compound	symmetry	case	functional	result
In2GaAlAsP3	Cm, monoclinic	-	GFN1-xTB (tight binding)	bulk modulus 68 GPa
CrTaSe4	P-6m2, hexagonal	tantalum-site vanadium, on 1 of 4 sublattice sites	rev-vdW-DF2	density of states within about 0.4 eV of the Fermi level 0.441 states/eV per atom; spin polarisation near the Fermi level -2.18 %; net spin moment of the cell 1.74 μB; largest spin moment on one atom 0.958 μB